Calculated properties

- hexagonal tantalum nitride (P-62m), I trapped at a vacancy of N, I coordinated by 5 Ta and 6 N: r2SCAN (remark: not checked against measurements; the small cell strains the interstitial, raising its energy; the small cell strains the trapped impurity, raising its energy) interstitial I–vacancy binding energy without zero-point correction (positive = attractive) 3.56 eV, Eb of interstitial I to the vacancy (with ZPE, Eb > 0 for attraction) 3.56 eV
- orthorhombic titanium disilicide (Cmcm), I trapped at a vacancy of Ti, I coordination: 10 Si + 3 Ti, one Si relocated (Si site → Ti site): PBEsol on rescaled r2SCAN geometries (remark: not checked against measurements; the lowest interstitial has a host atom off its site, which may take a high barrier to reach; the small cell strains the interstitial, raising its energy) interstitial I–vacancy binding energy without zero-point correction (positive = attractive) 3.68 eV, energy released when the vacancy captures an interstitial I atom (positive if exothermic, with r²SCAN zero-point correction) 3.68 eV
- tetragonal iridium oxide (P42/mnm), I trapped at a vacancy of O, I coordinated by 4 Ir and 6 O: r2SCAN (remark: not checked against measurements; the small cell strains the interstitial, raising its energy) interstitial I–vacancy binding energy without zero-point correction (positive = attractive) 4.74 eV, Eb of interstitial I to the vacancy (with ZPE, Eb > 0 for attraction) 4.74 eV